Simulation summary

The defect pair of titanium and off-center chlorine, each replacing one ruthenium atom, in hexagonal Ru in No. 194 (96-site cell, d_pair = 2.29 Å, site-to-site distance 2.71 Å, 4 host neighbors in common, CN(Cl–Ru) = 6) was studied in PBEsol on rescaled r2SCAN geometries (remark: the same calculation in r2SCAN missed its lab check on indium's pairs in Cu and Ag; may include binding to the vacancy beside Cl), where its binding energy Eb (positive values indicate an attractive interaction) equals 0.282 eV.
Within PBEsol on rescaled r2SCAN geometries, the Ti_Rh–Ti_Rh defect pair in Rh in Fm3̄m (108-site cell, d_pair = 4.67 Å, site-to-site distance 4.66 Å, 2 host neighbors in common) (remark: the same calculation in r2SCAN missed its lab check on indium's pairs in Cu and Ag; the interaction reaches far, so further shells and periodic images may matter) is found to have a binding energy Eb (positive values indicate an attractive interaction) of -0.078 eV.
An interstitial carbon atom paired with a substitutional phosphorus atom on the molybdenum site in Mo in Im3̄m (supercell with 108 lattice sites) was studied in PBEsol on rescaled r2SCAN geometries (remark: not checked against measurements; the interaction reaches far, so further shells and periodic images may matter), where its binding energy Eb in the most energetically favorable arrangement identified (positive values indicate attraction) equals 0.885 eV.
Within r2SCAN, the Co-C pair (Co on Cu's site and interstitial C) in Cu in Fm-3m (108-site supercell, 1.77 Å apart, sharing 4 host neighbours, C beside 5 Cu) (remark: not checked against measurements; the functionals find different magnetic states; a lower filling of the d orbitals may be missing) is found to have a binding energy Eb (positive values indicate an attractive interaction) of 0.554 eV.
A pair of hydrogen interstitials in Al in Fm3̄m (108-site cell, pair separation 4.00 Å, no common host neighbours, 4 Al neighbours per H) was studied in PBEsol on rescaled r2SCAN geometries (remark: not checked against measurements), where its binding energy Eb (positive values indicate an attractive interaction) equals -0.003 eV.